First-principles data

r2SCAN+rVV10 predicts that zirconium oxide (ZrO2) (P2_1/m) has a mass density of 5.83 g/cm³ and a cohesive energy of 7.67 eV atom⁻¹. As measured, ZrO2 (monoclinic, P21/c) has a cohesive energy of 7.562 eV per atom (0 K). As measured, ZrO2 (phase not stated) has a density of 6.1 g/cm³ (structural zirconia ceramic).